Calculated properties

According to r²SCAN on r²SCAN+rVV10 geometries, a vacuum-separated Hf₀.₅Zr₀.₅O₂ (011) slab containing 4 cation layers and constructed from the monoclinic structure (space group P21/c) (alternating Hf and Zr planes, bare surfaces) (remark: not checked against measurements) has a surface energy per unit area (mean of both faces) of 1.60 J m-2, an energy measured from that of the bulk P21/c monoclinic structure of 938.7 meV per cation and a vacuum-level difference ΔE_vac between the two sides (absolute value) of 0.00 eV. At the r²SCAN+rVV10 level, a Pca2_1 HfO₂ (111) slab in vacuum (5 cation layers) (c-axis polarization, 45 Å² cell, 2 H₂O added to each surface, 1 H⁺ relocated from the positively poled to the negatively poled surface) (remark: not checked against measurements) shows a surface energy per unit area (mean of both faces, relative to the crystal and free H2O at 0 K) of 0.48 J m-2, an energy with respect to the bulk monoclinic (P21/c) phase and isolated H₂O at 0 K of 180.7 meV per cation, a relative energy of the parent bulk polymorph, referenced to bulk monoclinic P21/c of 44.8 meV per cation and a reaction energy per cell of the bare film taking up H₂O (negative when exothermic) of -7.167 eV. According to r²SCAN+rVV10, a Pca2_1 ZrO₂ (100) slab in vacuum (6 cation layers) (polar axis along c, under +3% biaxial strain, clean surfaces) (remark: not checked against measurements; it may have no barrier to the lower form; only metastable) has a surface energy per unit area (mean of both faces, relative to the equally strained crystal) of 1.90 J m-2, an energy with respect to strain-free monoclinic bulk (P21/c) of 655.8 meV per cation, an E_rel with respect to the lowest minimum located for this film of 123 meV per cation and a vacuum-level difference ΔE_vac between the two sides (absolute value) of 0.16 eV.